First-principles data

With r²SCAN, we obtain for SrRh₂B₂N (#139) a worst-axis resistivity scaling figure of merit ρ0 × λ of 67.8 ×10⁻¹⁶ Ω m².

Calculations on strontium mercury neptunium bromide (SrHgNpBr₆) (#149) with r2SCAN+rVV10 yield a band center ε_4p − E_VBM of occupied Br states of -2.95 eV.

Calculations on titanium vanadium nitride (Ti₃V₃N) (#227) with r²SCAN yield a 400–700 nm absorption cross section per volume of a sphere in water in the small-particle limit of 12 μm²/μm³ and a 700–1350 nm absorption cross section per volume of a sphere in water in the small-particle limit of 4.4 μm²/μm³.

With r2SCAN+rVV10, we obtain for Cs₂ZrBr₄F₂ (#12) a 5p orbital population per Cs atom (occupied states) of 6.0, a band center ε_5p − E_VBM of occupied Cs states of -6.44 eV, a 4d orbital population per Zr atom (occupied states) of 1.9, a band center ε_4d − E_VBM of occupied Zr states of -2.89 eV, a 4p orbital population per Br atom (occupied states) of 5.5 and a band center ε_4p − E_VBM of occupied Br states of -1.14 eV.

With r2SCAN+rVV10, we obtain for Na₃UGe₂Te₆ (#12) an average volume per atom of 29.9 Å³ per atom.

Calculations on strontium bismuth manganese sulfide (Sr₂BiMnS₅) (#36) with r²SCAN yield an average Bader volume of Sr of 18.8 Å³, an average Bader volume of Bi of 22.5 Å³, an average Bader volume of Mn of 12.1 Å³ and an average Bader volume of S of 29.8 Å³.

Calculations on BaMg11Pd (C2/m) with r²SCAN yield a density of electronic states at εF of 0.52 per eV per atom.

With r²SCAN, we obtain for intermetallic ScRuAl₄ (#51) an absorptive part of the interband relative permittivity at 0.5 eV of 22, an absorptive part of the interband relative permittivity at 0.75 eV of 22, an absorptive part of the interband relative permittivity at 1 eV of 24, an absorptive part of the interband relative permittivity at 1.25 eV of 32, an absorptive part of the interband relative permittivity at 1.5 eV of 33 and an absorptive part of the interband relative permittivity at 2 eV of 22.

With r²SCAN, we obtain for intermetallic GdHg₃ (#194) a density of electronic states at εF of 0.48 per eV per atom.

Calculations on C6H2K2N2O4 (Pnma) with r2SCAN+rVV10 yield an elastic modulus c11 of 34.4 GPa, an elastic modulus c12 of 13.5 GPa, an elastic modulus c13 of 15.7 GPa, an elastic modulus c22 of 121 GPa, an elastic modulus c23 of 30.6 GPa and an elastic modulus c33 of 62.1 GPa.

With r2SCAN+rVV10, we obtain for Ba5Al2S8 (Cmce) an E_f of -2.15 eV per atom.

With r²SCAN, we obtain for intermetallic SrAg₂ (#191) a 400–700 nm absorption cross section per volume of a sphere in water in the small-particle limit of 30 μm²/μm³ and a 700–1350 nm absorption cross section per volume of a sphere in water in the small-particle limit of 9.1 μm²/μm³.